Simulation summary

| Compound | Case | Functional | Remark | Shortest nonbonded distance from adsorbate Cl to surface S [Å] | Largest change in Mo-Cl bond length on adsorption [Å] |
|---|---|---|---|---|---|
| MoCl₅ on a free-standing WS₂ monolayer | adsorbed as the whole molecule, 0.72 per square nanometre | r2SCAN+rVV10 | the gap nearly closes, so it's sensitive to the cell and method | 3.50 | 0.015 |